DFT results

crystal & symmetry & functional & average volume per atom [Å³/atom] \\
\hline
AlGaO₆W & P-42₁m & PET-MAD-S 1.6 (machine-learned potential) & 10.0 \\